Simulation summary

Mg2PbSnSe4 (P2/m, monoclinic) | DFT-HSE06 | calculated smallest direct gap: 0.993 eV
CSe2 (P4_2/mnm, tetragonal) | GW (G₀W₀@HSE06) | calculated smallest direct gap: 4.393 eV